Simulation summary

corundum (aluminium oxide), substitutional Nb impurity at the Al site, 1 × 10^20 defects per cm^3, each with charge -1 and 3 unpaired electrons, no scattering by free carriers, mean over crystal directions by PBEsol (partly with r²SCAN force constants) + T-matrix and Boltzmann transport (remark: the same calculation in r2SCAN missed its lab check on dopants that give free carriers; the defect's scattering is probably a little low; leaves out scattering by the defect's spin or reorientation) -> κ$_L$ (300 K, boundary MFP 20 nm) 10.2 W/m·K, κ$_L$ (300 K, boundary MFP 100 nm) 15.3 W/m·K, κ$_L$ (300 K, boundary MFP 1000 nm) 21.7 W/m·K
monoclinic hafnium dioxide [P2$_1$/c], substitutional Si impurity at the Hf site, defect charge -2, conc. 1E20 cm-3, w/o free-carrier scattering, directional avg. by PBEsol (partly with r²SCAN force constants) + T-matrix and Boltzmann transport (remark: the same calculation in r2SCAN missed its lab check on dopants that give free carriers; the defect's scattering is probably a little low; the host's anharmonic force constants fit less well than usual) -> κ$_L$ (300 K, defect IFC perturbation only) 10.4 W/m·K
bixbyite indium sesquioxide, substitutional Ga impurity at the In site, S$_6$ site of the In sublattice, no net charge by r²SCAN + T-matrix and Boltzmann transport (remark: this method missed its lab check) -> k$_L$ (300 K, defect conc. 1e17 cm⁻³) 13.4 W/m·K, lattice thermal conductivity κ$_L$ (300 K, 1e18 defects/cm³) 13.4 W/m·K, κ$_{lat}$(300 K) at a defect concentration of 1×10¹⁹ cm⁻³ 13.4 W/m·K, lattice contribution to the thermal conductivity at 300 K with 1 × 10²⁰ defects per cm³ 13.0 W/m·K, k$_L$ (300 K, defect conc. 1e21 cm⁻³) 11.0 W/m·K
4H-carborundum, substitutional Ni impurity at the C site, 4H polytype, quasi-cubic C site, charge q = 0, defect density 1 × 10²⁰ cm⁻³, orientation-averaged by r²SCAN + T-matrix and Boltzmann transport (remark: this method missed its lab check) -> phonon thermal conductivity at 300 K with the defect's mass mismatch but unchanged force constants 229 W/m·K, κ$_L$ (300 K, defect IFC perturbation only) 130 W/m·K